| Crystal | Space group | Functional | Remark | Mixing enthalpy with respect to Pmma ZrV2WN2 and Pmma ZrV2WC2 [meV per atom] |
|---|---|---|---|---|
| Zr4V8W4C7N | #42 | DFT-HSE06 | doubtful: it includes the strain energy of another functional's geometry | 9.635 |